DFT results

PH* dissociation to H* and P* on the Ni/Si-terminated NiSi(111) surface by optB88-vdW//rev-vdW-DF2 (remark: not checked against measurements) => reaction energy (each species adsorbed separately) -0.91 eV